- CdAsS2Br (space group C2/m): MACE-MPA-0 (machine-learned potential) formation energy -0.46 eV per atom
- trigonal MgLaPt2Zn2 (space group No. 164): HSE06 hybrid DFT formation energy -0.88 eV per atom
- trigonal ZnLaPt2Al2 (space group No. 164): DFT-LDA formation energy -0.89 eV per atom
- orthorhombic Sr2P (space group No. 58): r2SCAN meta-GGA formation energy -0.98 eV per atom
- rhombohedral LiFe2IO6 (space group No. 146): RPA@r2SCAN formation energy -1.23 eV per atom
- triclinic Hg4Zn4Se5S3 (space group No. 1): DFT-LDA formation energy -0.49 eV per atom
- tetragonal Fe2IrZn (space group No. 123): RPA@PBEsol (remark: doubtful: it includes the strain energy of another functional's geometry) formation energy -0.13 eV per atom
- hexagonal MgGa2 (space group No. 191): RPA@r2SCAN formation energy -0.09 eV per atom; vs experiment: MgGa2 (phase not stated): formation enthalpy = -34.2 kJ/mol (referred to solid Mg and solid Ga)
- trigonal Ta5TiCN5 (space group No. 156): r2SCAN meta-GGA formation energy -1.22 eV per atom
- tetragonal LiAg5Sb2O8 (space group No. 81): MACE-MPA-0 (machine-learned potential) formation energy -0.88 eV per atom
- tetragonal MoCrN (space group No. 129): DFT (PBEsol) formation energy -0.38 eV per atom
- tetragonal HfNb2N (space group No. 129): r2SCAN+D3(BJ) formation energy -0.93 eV per atom
- hexagonal Mg2PtSn (space group No. 194): DFT (PBEsol) formation energy -0.58 eV per atom
- Sr3W2O9 (space group R-3m): r2SCAN+D3(BJ) (remark: doubtful: it includes the strain energy of another functional's geometry) formation energy -2.96 eV per atom
- trigonal RbSnInCl6 (space group No. 149): optPBE-vdW formation energy -1.49 eV per atom
- WMoPt2 (space group P4/mmm): PET-OMAD-S (machine-learned potential) formation energy -0.26 eV per atom
- rhombohedral K4HgSb2 (space group No. 166): r2SCAN+rVV10 (remark: doubtful: it includes the strain energy of another functional's geometry) formation energy -0.54 eV per atom
- hexagonal Nb4Li3 (space group No. 191): AM05 (remark: doubtful: it includes the strain energy of another functional's geometry) formation energy 0.46 eV per atom
- HfTiHg (space group P4/nmm): vdW-DF-cx (remark: doubtful: it includes the strain energy of another functional's geometry) formation energy -0.19 eV per atom
- orthorhombic Pt2B (space group No. 58): DFT (PBEsol) formation energy -0.25 eV per atom
- orthorhombic Ba4SeS2Te (space group No. 47): optB88-vdW formation energy -2.17 eV per atom
- tetragonal Rb5AuI4 (space group No. 139): r2SCAN meta-GGA formation energy -1.52 eV per atom
- In2Al2N3P (space group Pmm2): DFT (PBEsol) formation energy -0.46 eV per atom
- defect chalcopyrite CdGa2Te4 (space group I-4): SOGGA (remark: doubtful: it includes the strain energy of another functional's geometry) formation energy -0.28 eV per atom